Calculated properties

non-crystalline In-Ga oxide of metal composition In:Ga = 1:1, In atom (neighbours O at 2.06, 2.12, 2.17, 2.19, 2.30 and 2.45 Å; nearest metal In at 3.16 Å; 5.32 Å from the defect) at an O vacancy (charge +1; the missing O was bonded to 2 In and 1 Ga; nearest metals In at 2.0 Å, Ga at 3.1 Å, In at 3.1 Å, Ga at 3.2 Å and Ga at 3.2 Å); r²SCAN (remark: a learned potential made the glass; this form is never the stable one in HSE06); s-channel spin population in the atom's projector augmented-wave sphere 0.002 electrons; p contribution to the atom's net spin in its projector augmented-wave (PAW) sphere 0.000 electrons; d-projected spin population within the atomic PAW sphere 0.000 electrons
amorphous InGaZnO4 (cooled at 3 K/ps), Ga atom (neighbours O at 1.84, 1.86, 1.86 and 1.88 Å; nearest metal Zn at 2.96 Å; 2.57 Å from the defect) at interstitial H (charge 0; as H on metal; nearest metals Zn at 1.7 Å, In at 2.4 Å, Ga at 2.5 Å, Ga at 2.6 Å and In at 3.0 Å); HSE06 on r2SCAN geometries (remark: a learned potential made the glass; this form is never the stable one in HSE06); s-channel spin population in the atom's projector augmented-wave sphere -0.002 electrons; p contribution to the atom's net spin in its projector augmented-wave (PAW) sphere -0.002 electrons; d-projected spin population within the atomic PAW sphere 0.000 electrons
amorphous In-Ga-Zn-O (In:Ga:Zn = 1:2:1), H atom (neighbours Zn at 1.64 Å (which has 3 O), Zn at 1.73 Å (3 O); nearest O at 2.76 and 2.88 Å) at an O vacancy holding one H (charge 0; as H on metal; the missing O was bonded to 1 In and 2 Zn; nearest metals Zn at 1.8 Å, Zn at 1.8 Å, In at 2.6 Å, Ga at 3.3 Å and Ga at 3.7 Å); HSE06 on r2SCAN geometries (remark: a learned potential made the glass; this form is never the stable one in HSE06); s-channel spin population in the atom's projector augmented-wave sphere 0.009 electrons
amorphous In-Ga-Zn-O (In:Ga:Zn = 1:3:2), Ga atom (neighbours O at 1.85, 1.88, 1.89, 2.07 and 2.10 Å; nearest metal Ga at 3.08 Å; 4.73 Å from the defect) at an O vacancy (charge +1; the missing O was bonded to 1 In and 2 Ga; nearest metals Ga at 1.8 Å, Ga at 1.9 Å, In at 2.7 Å, Zn at 3.4 Å and In at 3.5 Å); HSE06 on r2SCAN geometries (remark: a learned potential made the glass; this form is never the stable one in HSE06); s-channel spin population in the atom's projector augmented-wave sphere 0.003 electrons; p contribution to the atom's net spin in its projector augmented-wave (PAW) sphere 0.005 electrons; d-projected spin population within the atomic PAW sphere 0.002 electrons
amorphous In-Ga-Zn-O (In:Ga:Zn = 1:4:1), Ga atom (neighbours O at 1.86, 1.89, 2.01 and 2.27 Å; nearest metal Zn at 3.00 Å; 1.81 Å from the defect) with the most spin in its sphere at an O vacancy holding one H (charge 0; as H on metal; the missing O was bonded to 2 Ga and 1 Zn; nearest metals Ga at 1.8 Å, Ga at 2.0 Å, Zn at 2.1 Å, Ga at 2.9 Å and Ga at 3.6 Å); HSE06 on r2SCAN geometries (remark: a learned potential made the glass; it may ionize in a larger cell; this form is never the stable one in HSE06); s-channel spin population in the atom's projector augmented-wave sphere 0.200 electrons; p contribution to the atom's net spin in its projector augmented-wave (PAW) sphere 0.108 electrons; d-projected spin population within the atomic PAW sphere 0.003 electrons
amorphous Ga2O3, Ga atom (neighbours O at 1.86, 1.87, 1.92, 1.92 and 2.23 Å; nearest metal Ga at 2.99 Å; 4.56 Å from the defect) at an O vacancy (charge +1; the missing O was bonded to 3 Ga; nearest metals Ga at 1.9 Å, Ga at 2.2 Å, Ga at 2.3 Å, Ga at 3.3 Å and Ga at 3.4 Å); LAK on r2SCAN geometries (remark: a learned potential made the glass; this form is never the stable one in HSE06); s-channel spin population in the atom's projector augmented-wave sphere 0.001 electrons; p contribution to the atom's net spin in its projector augmented-wave (PAW) sphere 0.000 electrons; d-projected spin population within the atomic PAW sphere 0.000 electrons
amorphous In-Ga-Zn-O (In:Ga:Zn = 2:3:1), In atom (neighbours O at 2.07, 2.09, 2.14, 2.15 and 2.46 Å; nearest metal In at 3.27 Å; 4.1 Å from the defect) at an O vacancy holding one H (charge 0; as H on metal; the missing O was bonded to 2 Ga and 1 Zn; nearest metals Zn at 2.1 Å, In at 2.1 Å, In at 2.5 Å, Ga at 3.2 Å and Ga at 3.6 Å); r²SCAN (remark: a learned potential made the glass; this form is never the stable one in HSE06); s-channel spin population in the atom's projector augmented-wave sphere 0.003 electrons; p contribution to the atom's net spin in its projector augmented-wave (PAW) sphere 0.000 electrons; d-projected spin population within the atomic PAW sphere 0.000 electrons
non-crystalline Ga-Zn oxide of metal composition Ga:Zn = 1:1, Zn atom (neighbours O at 1.98, 2.01 and 2.09 Å; nearest metal Zn at 2.73 Å; 1.57 Å from the defect) with the most spin in its sphere at an O vacancy (charge +1; the missing O was bonded to 1 Ga and 2 Zn; nearest metals Zn at 1.6 Å, Zn at 2.0 Å, Ga at 2.8 Å, Ga at 3.2 Å and Ga at 3.4 Å); r²SCAN (remark: a learned potential made the glass; this form is never the stable one in HSE06); s-channel spin population in the atom's projector augmented-wave sphere 0.135 electrons; p contribution to the atom's net spin in its projector augmented-wave (PAW) sphere 0.073 electrons; d-projected spin population within the atomic PAW sphere -0.008 electrons
amorphous In-Ga-Zn-O (In:Ga:Zn = 5:1:6), In atom (neighbours O at 2.13, 2.15, 2.16, 2.23, 2.30 and 2.35 Å; nearest metal Zn at 3.01 Å; 4.98 Å from the defect) at an O vacancy (charge +1; the missing O was bonded to 2 In and 2 Zn; nearest metals In at 1.7 Å, In at 2.1 Å, Zn at 2.4 Å, Zn at 2.7 Å and Zn at 2.9 Å); r²SCAN (remark: a learned potential made the glass; it may ionize in a larger cell; this form is never the stable one in HSE06); s-channel spin population in the atom's projector augmented-wave sphere 0.002 electrons; p contribution to the atom's net spin in its projector augmented-wave (PAW) sphere 0.001 electrons; d-projected spin population within the atomic PAW sphere 0.001 electrons
amorphous In-Ga-Zn-O (In:Ga:Zn = 1:3:6), H atom (neighbours Ga at 1.73 Å (which has 3 O), Zn at 1.73 Å (4 O); nearest O at 2.61 and 2.62 Å) at an O vacancy holding one H (charge 0; as H on metal; the missing O was bonded to 2 Ga and 1 Zn; nearest metals Ga at 1.8 Å, Zn at 2.0 Å, Ga at 2.4 Å, Zn at 2.5 Å and Zn at 3.1 Å); HSE06 on r2SCAN geometries (remark: a learned potential made the glass; it may ionize in a larger cell; this form is never the stable one in HSE06); s-channel spin population in the atom's projector augmented-wave sphere 0.040 electrons
amorphous Ga-Zn oxide (Ga:Zn = 1:2), Zn atom (neighbours O at 1.85, 1.87 and 1.99 Å; nearest metal Zn at 3.08 Å; 4.14 Å from the defect) at an O vacancy (charge +1; the missing O was bonded to 4 Zn; nearest metals Zn at 1.8 Å, Zn at 2.2 Å, Zn at 2.2 Å, Zn at 2.5 Å and Zn at 3.3 Å); r²SCAN (remark: a learned potential made the glass; it may ionize in a larger cell; this form is never the stable one in HSE06); s-channel spin population in the atom's projector augmented-wave sphere 0.005 electrons; p contribution to the atom's net spin in its projector augmented-wave (PAW) sphere 0.002 electrons; d-projected spin population within the atomic PAW sphere 0.001 electrons
non-crystalline Ga-Zn oxide of metal composition Ga:Zn = 5:1, O atom (neighbours Ga at 1.82 Å (which has 5 O), Ga at 1.85 Å (4 O), Zn at 2.14 Å (4 O); 1.62 Å from the defect) at an O vacancy holding one H (charge 0; as H on metal; the missing O was bonded to 2 Ga and 2 Zn; nearest metals Zn at 1.8 Å, Ga at 1.9 Å, Zn at 2.2 Å, Ga at 2.3 Å and Ga at 3.2 Å); r²SCAN (remark: a learned potential made the glass; this form is never the stable one in HSE06); s-channel spin population in the atom's projector augmented-wave sphere 0.005 electrons; p contribution to the atom's net spin in its projector augmented-wave (PAW) sphere 0.106 electrons
non-crystalline In-Ga oxide of metal composition In:Ga = 1:5, O atom (neighbours Ga at 1.83 Å (which has 4 O), Ga at 1.88 Å (4 O), In at 2.09 Å (4 O); 2.98 Å from the defect) at an O vacancy (charge +1; the missing O was bonded to 1 In and 2 Ga; nearest metals Ga at 1.8 Å, In at 2.0 Å, Ga at 2.5 Å, Ga at 3.4 Å and Ga at 3.5 Å); LAK on r2SCAN geometries (remark: a learned potential made the glass); s-channel spin population in the atom's projector augmented-wave sphere 0.008 electrons; p contribution to the atom's net spin in its projector augmented-wave (PAW) sphere 0.056 electrons
non-crystalline In-Ga oxide of metal composition In:Ga = 3:1, In atom (neighbours O at 2.06, 2.13, 2.16, 2.20, 2.30 and 2.32 Å; nearest metal Ga at 3.04 Å; 4.37 Å from the defect) at an O vacancy (charge +1; the missing O was bonded to 1 In and 2 Ga; nearest metals Ga at 1.7 Å, In at 2.1 Å, Ga at 2.4 Å, Ga at 2.7 Å and Ga at 3.5 Å); LAK on r2SCAN geometries (remark: a learned potential made the glass; this form is never the stable one in HSE06); s-channel spin population in the atom's projector augmented-wave sphere 0.002 electrons; p contribution to the atom's net spin in its projector augmented-wave (PAW) sphere 0.000 electrons; d-projected spin population within the atomic PAW sphere 0.000 electrons
amorphous In-Ga-Zn-O (In:Ga:Zn = 2:1:1), O atom (neighbours Ga at 1.86 Å (which has 3 O), Zn at 2.02 Å (4 O), In at 2.20 Å (6 O), Zn at 2.37 Å (6 O); 3.02 Å from the defect) at an O vacancy (charge +1; the missing O was bonded to 1 Ga and 2 Zn; nearest metals Ga at 1.8 Å, Zn at 2.0 Å, Zn at 2.8 Å, Zn at 3.0 Å and Zn at 3.3 Å); HSE06 on r2SCAN geometries (remark: a learned potential made the glass; this form is never the stable one in HSE06); s-channel spin population in the atom's projector augmented-wave sphere 0.005 electrons; p contribution to the atom's net spin in its projector augmented-wave (PAW) sphere 0.055 electrons
amorphous In-Ga-Zn-O (In:Ga:Zn = 1:1:4), O atom (neighbours Ga at 1.83 Å (which has 3 O), Ga at 1.88 Å (4 O), Zn at 2.09 Å (4 O); 2.86 Å from the defect) at an O vacancy (charge +1; the missing O was bonded to 1 Ga and 2 Zn; nearest metals Ga at 1.7 Å, Zn at 1.9 Å, Zn at 2.8 Å, Ga at 3.3 Å and Zn at 3.4 Å); LAK on r2SCAN geometries (remark: a learned potential made the glass; this form is never the stable one in HSE06); s-channel spin population in the atom's projector augmented-wave sphere 0.005 electrons; p contribution to the atom's net spin in its projector augmented-wave (PAW) sphere 0.086 electrons
amorphous Ga-Zn oxide (Ga:Zn = 2:1), H atom (neighbours Ga at 1.71 Å (which has 3 O), Ga at 1.72 Å (4 O); nearest O at 2.50 and 2.54 Å) at an O vacancy holding one H (charge 0; as H on metal; the missing O was bonded to 3 Ga; nearest metals Ga at 1.7 Å, Ga at 1.9 Å, Ga at 2.2 Å, Zn at 3.1 Å and Ga at 3.1 Å); HSE06 on r2SCAN geometries (remark: a learned potential made the glass; this form is never the stable one in HSE06); s-channel spin population in the atom's projector augmented-wave sphere 0.035 electrons
amorphous In-Ga-Zn-O (In:Ga:Zn = 10:1:1), In atom (neighbours O at 2.09, 2.15, 2.18, 2.25 and 2.57 Å; nearest metal In at 3.20 Å; 2.31 Å from the defect) at an O vacancy (charge +1; the missing O was bonded to 4 In; nearest metals In at 2.2 Å, In at 2.3 Å, In at 2.4 Å and In at 2.7 Å); LAK on r2SCAN geometries (remark: a learned potential made the glass; it may ionize in a larger cell; this form is never the stable one in HSE06); s-channel spin population in the atom's projector augmented-wave sphere 0.017 electrons; p contribution to the atom's net spin in its projector augmented-wave (PAW) sphere 0.007 electrons; d-projected spin population within the atomic PAW sphere 0.003 electrons
amorphous In-Ga-Zn-O (In:Ga:Zn = 2:1:2), Zn atom (neighbours O at 1.97, 1.98, 1.99 and 2.09 Å; nearest metal Zn at 2.89 Å; 4.09 Å from the defect) at interstitial H (charge 0; as H on metal; nearest metals Zn at 1.7 Å, Ga at 3.0 Å, Zn at 3.4 Å, In at 3.4 Å and In at 3.5 Å); LAK on r2SCAN geometries (remark: a learned potential made the glass; the structure isn't a minimum in HSE06; this form is never the stable one in HSE06); s-channel spin population in the atom's projector augmented-wave sphere -0.001 electrons; p contribution to the atom's net spin in its projector augmented-wave (PAW) sphere 0.000 electrons; d-projected spin population within the atomic PAW sphere 0.004 electrons
amorphous In-Ga-Zn-O (In:Ga:Zn = 5:1:3), In atom (neighbours O at 2.08, 2.09, 2.11, 2.22 and 2.34 Å; nearest metal Ga at 3.13 Å; 2.48 Å from the defect) at an O vacancy (charge +1; the missing O was bonded to 3 In and 1 Zn; nearest metals Zn at 1.8 Å, In at 2.2 Å, In at 2.3 Å, In at 2.5 Å and In at 3.6 Å); HSE06 on r2SCAN geometries (remark: a learned potential made the glass; it may ionize in a larger cell; this form is never the stable one in HSE06); s-channel spin population in the atom's projector augmented-wave sphere 0.004 electrons; p contribution to the atom's net spin in its projector augmented-wave (PAW) sphere 0.001 electrons; d-projected spin population within the atomic PAW sphere 0.001 electrons
amorphous In-Zn oxide (In:Zn = 1:2), O atom (neighbours Zn at 1.95 Å (which has 4 O), Zn at 1.96 Å (4 O), Zn at 2.06 Å (5 O), In at 2.08 Å (3 O); 4.86 Å from the defect) at an O vacancy holding one H (charge 0; as H on metal; the missing O was bonded to 3 Zn; nearest metals Zn at 1.6 Å, Zn at 1.7 Å, Zn at 2.8 Å, Zn at 3.1 Å and In at 3.2 Å); LAK on r2SCAN geometries (remark: a learned potential made the glass; this form is never the stable one in HSE06); s-channel spin population in the atom's projector augmented-wave sphere 0.004 electrons; p contribution to the atom's net spin in its projector augmented-wave (PAW) sphere 0.070 electrons
non-crystalline Ga-Zn oxide of metal composition Ga:Zn = 1:5, Ga atom (neighbours O at 1.84, 1.84 and 1.85 Å; H at 1.73 Å; nearest metal Zn at 2.78 Å; 1.73 Å from the defect) at an O vacancy holding one H (charge 0; as H on metal; the missing O was bonded to 2 Ga and 1 Zn; nearest metals Ga at 1.9 Å, Ga at 2.0 Å, Ga at 2.5 Å, Zn at 2.5 Å and Zn at 3.1 Å); LAK on r2SCAN geometries (remark: a learned potential made the glass; this form is never the stable one in HSE06); s-channel spin population in the atom's projector augmented-wave sphere 0.002 electrons; p contribution to the atom's net spin in its projector augmented-wave (PAW) sphere 0.003 electrons; d-projected spin population within the atomic PAW sphere 0.000 electrons
non-crystalline In-Zn oxide of metal composition In:Zn = 1:1, In atom (neighbours O at 2.13, 2.17, 2.18, 2.20, 2.21 and 2.58 Å; nearest metal Zn at 2.97 Å; 4.7 Å from the defect) at an O vacancy (charge +1; the missing O was bonded to 1 In and 2 Zn; nearest metals Zn at 1.7 Å, Zn at 1.9 Å, In at 2.1 Å, Zn at 3.4 Å and Zn at 3.5 Å); HSE06 on r2SCAN geometries (remark: a learned potential made the glass; this form is never the stable one in HSE06); s-channel spin population in the atom's projector augmented-wave sphere 0.002 electrons; p contribution to the atom's net spin in its projector augmented-wave (PAW) sphere 0.000 electrons; d-projected spin population within the atomic PAW sphere 0.000 electrons
amorphous In-Ga-Zn oxide (In:Ga:Zn = 1:1:2), In atom (neighbours O at 2.03, 2.05, 2.06, 2.17 and 2.37 Å; nearest metal Zn at 3.23 Å; 3.92 Å from the defect) at an O vacancy (charge +1; the missing O was bonded to 1 In, 1 Ga and 2 Zn; nearest metals Zn at 2.2 Å, Ga at 2.3 Å, In at 2.5 Å, Zn at 2.7 Å and Zn at 2.9 Å); r²SCAN (remark: a learned potential made the glass; this form is never the stable one in HSE06); s-channel spin population in the atom's projector augmented-wave sphere 0.002 electrons; p contribution to the atom's net spin in its projector augmented-wave (PAW) sphere -0.001 electrons; d-projected spin population within the atomic PAW sphere 0.002 electrons